ωB97X-D3(BJ) gives gaseous FeCp(SiH3)(CO)2⁺ (doublet, cation of: dicarbonyl(cyclopentadienyl)(silyl)iron) a largest ∠C–Fe–Si of 80 deg and a θ(Cp-Fe-Si) of 111 deg.